| Formula | Case | Method | Remark | Log10 of the reaction probability per collision from the gas (300 °C, if the layer doesn't block it) |
|---|---|---|---|---|
| the reaction MoO2Br2* → MoOBr2* + O* on Mo(110) precovered with 5.3 Br per nm² | 1.12 nm² cell | harmonic transition-state theory on r²SCAN+rVV10//rev-vdW-DF2 | the same calculation in rev-vdW-DF2 missed its lab check on clean surfaces' barriers; the saddle has no imaginary mode on a rigid slab; the layer rearranges into a higher form than its reference, and a lower one may exist; may be too fast, as any rise to the separated fragments isn't counted | 0.0 |
| reaction Ru(tmm)(CO)3* → Ru(CH2C(CH)CH2)(CO)3* + H* on Ru(0001) precovered with 7.5 H per nm² | 1.59 nm² cell, tmm: trimethylenemethane | harmonic transition-state theory on optB88-vdW//rev-vdW-DF2 | the same calculation in rev-vdW-DF2 missed its lab check on clean surfaces' barriers; may be too fast, as any rise to the separated fragments isn't counted | 0.0 |